Computed values

| Crystal | Symmetry | System | Functional | Remark | Electron affinity (EA) [eV] |
|---|---|---|---|---|---|
| K2PdS2 | Cmc21 | (010) surface, 17.2 Å film | AM05 | - | 2.61 |
| Rb3AuSn4 | Pmmn | (100) surface, 7.1 Å film | DFT-PBEsol | - | 2.10 |
| Zn2Cr3O8 | C2/m | (100) surface, 14.2 Å film | hybrid DFT (HSE06) | doubtful | 5.36 |
| PbFI | P4/nmm | two-dimensional crystal, 2 layers | vdW-DF-cx | - | 4.58 |
| Sn3S4Se2 | R3 | two-dimensional crystal, 3 layers | LAK | doubtful | 4.80 |
| Ba2AuN | R3m | (11-20) surface, 7.9 Å film | DFT-PBEsol | - | 1.87 |
| germanium selenide (GeSe) | - | aluminum-on-germanium substitution in a sheet, 6.25% Al | r2SCAN+rVV10 | doubtful | 3.51 |
| Fr2RbLuF6 | Fm-3m | (110) surface, 10.2 Å film | r2SCAN+D3(BJ)-ATM | - | 1.42 |
| BaSrTe2 | P4/mmm | (110) surface, 6.8 Å film | MS0 | - | 2.14 |
| Pb4CdS5 | Immm | (100) surface, 8.2 Å film | HISS | doubtful: the cells may differ in a second way, such as a distortion that only some of them made, so their differences needn't come from the stated change | 3.03 |
| CdZn3S2Se2 | Cm | (010) surface, 4.0 Å film | SOGGA | - | 3.44 |
| BaPdS2 | - | (110)-oriented film, about 11 Å thick, with Ca for the outermost Ba | HSEsol | - | 3.57 |
| BaAlGeF | P4/nmm | (101) surface, 7.7 Å film | DFT (r2SCAN) | - | 2.03 |
| K2CdCl4 | C2/m | (100) surface, 11.5 Å film | hybrid DFT (HSE06) | - | 2.01 |
| Cd3Zn2S2Te3 | R3m | (11-20) surface, 6.4 Å film | HSE12s | - | 3.52 |
| scheelite-type scandium vanadate | - | (101) surface, 4.4 Å film | DFT (r2SCAN) | - | 4.03 |
| CsZnAs | C2/m | (010) surface, 10.4 Å film | LDA+U | - | 2.65 |
| thallium(III) fluoride (TlF3) | Pnma | (010) surface, 3.5 Å film | vdW-DF-cx | - | 6.91 |
| HfSHBr | - | two-dimensional crystal | PBEsol+SOC | doubtful | 4.33 |
| InSbGeTe4 | R3m | two-dimensional crystal, 2 layers | HSE03 | doubtful | 4.33 |
| CsTlCu2Cl4 | I222 | (010) surface, 7.9 Å film | hybrid DFT (HSE06) | - | 2.27 |
| RbHS | P21/m | (010) surface, 15.1 Å film | HSE12s | - | 1.44 |
| Ga3AlN4 | R3m | (11-20) surface, 4.7 Å film | DFT-PBEsol | - | 4.18 |
| Pb2SnS2Te | P-3m1 | (11-20) surface, 4.3 Å film | HSEsol | - | 3.22 |
| SrCa4S5 | C2/m | (110) surface, 11.4 Å film | hybrid DFT (HSE06) | - | 2.26 |
| K5H3F2 | C2/m | (100) surface, 11.1 Å film | hybrid DFT (HSE06) | - | 0.87 |
| In4Se3S | Pm | two-dimensional crystal, 1 layer | r2SCAN+rVV10 | doubtful | 4.32 |
| Ge2STe | P2_1/m | (010) surface, 8.0 Å film | DFT (LDA) | - | 4.35 |
| ZrAuGa | F-43m | (110) surface, 4.4 Å film | hybrid DFT (HSE06) | - | 3.75 |
| matlockite-type BaFI | P4/nmm | (100) surface, 11.5 Å film | AM05 | - | 0.72 |
| BaGaAlTe4 | P4/nbm | (100) surface, 16.8 Å film | HSE12 | - | 3.79 |
| Ge2AlTaO6 | - | bismuth-on-germanium substitution in a sheet, 1 in 6 | LDA+U | doubtful | 3.49 |